Calculations on a lone Pd adatom at a square-microfaceted A step on Ni(111) with RPBE yield an energy at the lower step edge relative to the terrace of -0.722 eV.

Calculations on a single Cr adatom at a B step (with a triangular microfacet) of Pt(111) with RPBE yield an energy at the lower step edge relative to the terrace of -0.611 eV.

Calculations on a lone Pd adatom on stepped Ru(0001) at the B step (triangular microfacet) with PBEsol yield an energy at the lower step edge relative to the terrace of -0.717 eV.